Computed values

When orthorhombic Cu2ZnSiSe2Te2 (space group Fmm2) is calculated with r2SCAN, the unit cell dimension a is 8.093 angstrom, the unit-cell edge length b is 8.215 angstrom, the c-axis length is 11.46 angstrom, the crystal density is 5.526 g/cm³ and the nearest-neighbor distance averaged over all atoms is 2.432 angstrom.

We ran CHGNet 0.3.0+D3(BJ) (machine-learned potential) on tetragonal NaLiSrSiO4 (space group I-4) (-3% biaxial strain in the (001) plane, other dimensions held) and found that its strain-induced change in total energy is 15.74 meV atom⁻¹ and its average of the two in-plane principal stresses (tension taken as positive) is -7.681 GPa.

We ran r2SCAN on rhombohedral ScAuO2 (space group R-3m) (+1% biaxial strain in the (0001) plane) and found that its V/N is 14 A^3/atom.

We ran PBEsol on Mg2AuCu3 (space group R-3m) and found that its C33 is 190.9 GPa, its C44 is 37.48 GPa, its unscreened plasma energy averaged over polarisation directions is 6.600 eV, its intraband plasma frequency ωp (E ∥ ab) is 6.738 eV, its free-carrier plasma energy in the c direction is 6.316 eV and its directionally averaged resistivity–mean free path product is 9.213 10⁻¹⁶ Ω m².